Calculated properties

MACE-MPA-0 (machine-learned potential) gives cubic caesium hexafluoroaluminate in Fm-3m (+1% [111] uniaxial strain) a strain energy per atom of 0.166 meV atom⁻¹ and a uniaxial stress σ (positive in tension) of 0.251 GPa.

CHGNet 0.3.0 (machine-learned potential) gives M-type lutetium orthotantalate in C2/c (-1% biaxial strain parallel to (010)) a strain energy per atom of 2.441 meV atom⁻¹ and an average in-plane stress (σxx + σyy)/2 (tensile > 0) of -3.347 GPa.

PBE predicts that wurtzite CuCl in P63mc (+1% uniaxial strain along [1-100]) has a strain energy per atom of 0.145 meV atom⁻¹ and a uniaxial stress σ (positive in tension) of 0.302 GPa.

SevenNet-l3i5 (machine-learned potential) predicts that K2Na2OI2 in I4/mmm (+3.6% shear deformation between [100] and [001]) has a strain energy per atom of 0.725 meV atom⁻¹ and a shear stress of 0.208 GPa.

PBE gives In2AlN3 in P3m1 (-1% biaxial strain parallel to (0001)) a strain energy per atom of 2.746 meV atom⁻¹ and an average in-plane stress (σxx + σyy)/2 (tensile > 0) of -2.820 GPa.

MACE-MPA-0 (machine-learned potential) gives SnGe2STe2 in Cm (+1% uniaxial strain along [010]) a strain energy per atom of 0.299 meV atom⁻¹ and a uniaxial stress σ (positive in tension) of 0.351 GPa.

PET-OMat-S (machine-learned potential) gives Ti2Mo5CrN8 in P3m1 (+1% biaxial strain in the (0001) plane) a strain energy per atom of 3.548 meV atom⁻¹ and an average in-plane stress (σxx + σyy)/2 (tensile > 0) of 5.666 GPa.

PBE predicts that strontium hafnium oxide in Imma (-3% biaxial strain parallel to (001)) has a strain energy per atom of 24.45 meV atom⁻¹ and an average in-plane stress (σxx + σyy)/2 (tensile > 0) of -9.534 GPa.

PBE+D3 predicts that MgZnO2 in P3m1 (-1% biaxial strain parallel to (10-10)) has a strain energy per atom of 1.198 meV atom⁻¹ and an average in-plane stress (σxx + σyy)/2 (tensile > 0) of -1.525 GPa.

PBEsol gives GaAlN2 in P3m1 (+1.5% biaxial strain parallel to (0001)) a strain energy per atom of 6.500 meV atom⁻¹ and an average in-plane stress (σxx + σyy)/2 (tensile > 0) of 6.329 GPa.

PBEsol gives In2PAs in R3m (+2% [11-20] uniaxial strain) a strain energy per atom of 2.505 meV atom⁻¹ and a uniaxial stress σ (positive in tension) of 1.516 GPa.

r²SCAN+rVV10 predicts that BN in Fmm2 (+2.4% biaxial strain in the (010) plane, other dimensions held) has a strain energy per atom of 33.48 meV atom⁻¹ and an average in-plane stress (σxx + σyy)/2 (tensile > 0) of 24.11 GPa.